DFT results

ordered AlSe0.75S0.25 (space group #156), Se_{S}^{0}, pure-element reservoirs, 32-atom supercell; MACE-MPA-0+D3(BJ) (machine-learned potential); formation energy: 0.32 eV
δ-Al3Ni2, Va_{Al}^{0} (6-fold site), supercell size: 30 atoms, chemical potential limit: Al-rich; DFT-LDA (remark: doubtful: it includes the strain energy of another functional's geometry); formation energy: 3.52 eV
C2 Ge1 Si2 Sn1 (space group #156), Va_{C}^{0} (next to 4 Si), pure-element reservoirs, 24-atom supercell; GGA-PBE; formation energy: -0.77 eV
ordered Hf0.6Zr0.4Se2 (space group #164), H_{i}^{0}, pure-element reservoirs, 45-atom supercell; MACE-MPA-0+D3(BJ) (machine-learned potential); formation energy: 0.54 eV
Hf2 O8 Ti1 Zr1 (space group #6), Va_{Hf}^{0} (site 1 of 2), pure-element reservoirs, 24-atom supercell; GGA-PBE; formation energy: 15.88 eV
alpha-MnTe (space group P63/mmc), neutral N interstitial, 36-atom cell, Mn-rich; r²SCAN (remark: doubtful: it includes the strain energy of another functional's geometry); formation energy: 2.57 eV
Al2 N5 Sc2 Y1 (space group #12), Va_{Al}^{0}, pure-element reservoirs, 30-atom supercell; GGA-PBE; formation energy: 6.97 eV
Cd1 Mg3 O6 Zn2 (space group #156), Va_{Zn}^{0} (site 1 of 2), pure-element reservoirs, 36-atom supercell; GGA-PBE (remark: doubtful: it includes the strain energy of another functional's geometry); formation energy: 6.06 eV